formula, case, theory, remark, result
"GaP:Si (F-43m, N_Si = 3.9×10²⁰ cm⁻³, 1.56% of P sites)", "without spin-orbit coupling, periodic arrangement of neutral dopant atoms, undoped bulk r2SCAN cell dimensions", TASK on r2SCAN geometries, the same calculation in HSE06 missed its lab check, "calculated energy gap change of the dopant-free host with an equal number of holes in a homogeneous neutralizing background 0.012 eV; optical mass m_opt with the acceptors replaced by host atoms and jellium at the same hole count 0.424 m_e; ħω_p (unscreened, undoped host with jellium background, equal hole density) 1.12 eV"
Zn2SnO4 (P4122) with Si at 3.12% of the Zn positions and a dopant density of 7.7×10^20 cm^-3, "uncharged dopants in a regular array, each next to 4 oxygen atoms, r2SCAN lattice as before doping, point symmetry 2 at the dopant, SOC ignored", r²SCAN, "the same calculation in HSE06 missed its lab check; another form is close in energy, and other methods may prefer it", calculated band-gap change ΔE_g for jellium electron doping of the pure host to the same carrier concentration -0.021 eV; blue shift of the absorption edge of the undoped host at the same electron concentration in jellium 1.361 eV; optical effective mass m*_opt of the dopant-free host with as many extra electrons and a uniform neutralizing background 0.469 m_e; unscreened plasma energy ħω_p of the undoped host at the same electron density in jellium 2.13 eV
MgZnO2 in space group Pmc2₁ doped to 1.3×10²¹ cm⁻³ with Ta on the Mg sublattice (6.25% of sites), "ordered alloy, periodic array of neutral dopants, at the undoped r2SCAN lattice, site symmetry 1, no spin-orbit coupling", LAK on r2SCAN geometries, "the same calculation in HSE06 missed its lab check; another form is close in energy, and other methods may prefer it", calculated band-gap change ΔE_g for jellium electron doping of the pure host to the same carrier concentration -0.011 eV; blue shift of the absorption edge of the undoped host at the same electron concentration in jellium 1.085 eV; optical effective mass m*_opt of the dopant-free host with as many extra electrons and a uniform neutralizing background 0.504 m_e; unscreened plasma energy ħω_p of the undoped host at the same electron density in jellium 1.90 eV
anatase TiO2 (I41/amd) doped with H on 3.12% of the O sites (1.8×10²¹ cm⁻³), "without spin-orbit coupling, periodic arrangement of neutral dopant atoms, undoped bulk r2SCAN cell dimensions", TASK on r2SCAN geometries, the same calculation in HSE06 missed its lab check, calculated band-gap change ΔE_g for jellium electron doping of the pure host to the same carrier concentration 0.104 eV; optical effective mass m*_opt of the dopant-free host with as many extra electrons and a uniform neutralizing background 1.13 m_e; unscreened plasma energy ħω_p of the undoped host at the same electron density in jellium 1.50 eV
BAs (F-43m) with a substitutional carbon concentration of 1.1×10²¹ cm⁻³ (3.12% of the arsenic sublattice), "without spin-orbit coupling, periodic arrangement of neutral dopant atoms, undoped bulk r2SCAN cell dimensions", HSE06 on r2SCAN geometries, this method missed its lab check, "calculated energy gap change of the dopant-free host with an equal number of holes in a homogeneous neutralizing background -0.014 eV; optical mass m_opt with the acceptors replaced by host atoms and jellium at the same hole count 0.350 m_e; ħω_p (unscreened, undoped host with jellium background, equal hole density) 2.12 eV"
AlSb (F-43m) with a substitutional zinc concentration of 1.1×10²¹ cm⁻³ (6.25% of the aluminum sublattice), "non-SOC calculation, ordered array of charge-neutral dopants, undoped r2SCAN+rVV10 cell parameters", LAK on r2SCAN geometries, the same calculation in HSE06 missed its lab check, "calculated energy gap change of the dopant-free host with an equal number of holes in a homogeneous neutralizing background 0.028 eV; optical mass m_opt with the acceptors replaced by host atoms and jellium at the same hole count 0.449 m_e; ħω_p (unscreened, undoped host with jellium background, equal hole density) 1.81 eV"
cubic ZnS (F-43m) with I/(I+S) = 6.25% (1.6×10²¹ cm⁻³), "without spin-orbit coupling, periodic arrangement of neutral dopant atoms, undoped bulk r2SCAN cell dimensions", r²SCAN, the same calculation in HSE06 missed its lab check, calculated band-gap change ΔE_g for jellium electron doping of the pure host to the same carrier concentration -0.031 eV
α-phase Ga2O3 (space group R-3c) with 6.25% of the Ga atoms replaced by Zr (2.6×10²¹ cm⁻³), "without spin-orbit coupling, periodic arrangement of neutral dopant atoms, undoped bulk r2SCAN cell dimensions", r²SCAN, the same calculation in HSE06 missed its lab check, calculated band-gap change ΔE_g for jellium electron doping of the pure host to the same carrier concentration -0.038 eV; optical effective mass m*_opt of the dopant-free host with as many extra electrons and a uniform neutralizing background 0.536 m_e; unscreened plasma energy ħω_p of the undoped host at the same electron density in jellium 2.58 eV